the gas-phase protolysis Ru(acac)2(CO)2 + HCOOH → Ru(HCOO)(acac)(CO)2 + Hacac (Hacac: acetylacetone (enol), acac: acetylacetonate) was studied in PW6B95-D3(BJ) on a saddle from the learned potential OrbMol-v2 (remark: not checked against measurements; DFT didn't confirm this saddle), where its transition-state electronic energy relative to the separated reactants (singlet path) equals 20.9 kJ/mol. the gas-phase oxidative addition Ru(tmm)(CO)2 + Cl2 → Ru(tmm)Cl2(CO)2 (tmm: trimethylenemethane) was studied in ωB97M-V on a saddle from the learned potential OrbMol-v2 (remark: not checked against measurements; DFT didn't confirm this saddle), where its transition-state electronic energy relative to the separated reactants (singlet path) equals 16.7 kJ/mol. Within PW6B95-D3(BJ) on a saddle from the learned potential OrbMol-v2, the ligand-exchange pathway from Ru(CH$_{3}$)$_{2}$Cl$_{2}$ + Al(CH$_{3}$)$_{3}$ to Ru(CH$_{3}$)$_{3}$Cl + Al(CH$_{3}$)$_{2}$Cl in the gas phase (remark: not checked against measurements; DFT didn't confirm this saddle) is found to have a transition-state electronic energy relative to the separated reactants (singlet path) of -53.6 kJ/mol. Within PBE0-D3(BJ) on a saddle from the learned potential OrbMol-v2, the gas-phase ligand exchange Mo(CH2CHCH2)4 + Zn(C2H5)2 → Mo(CH2CHCH2)3(C2H5) + Zn(CH2CHCH2)(C2H5) (remark: not checked against measurements; DFT didn't confirm this saddle) is found to have a transition-state electronic energy relative to the separated reactants (singlet path) of 117.6 kJ/mol.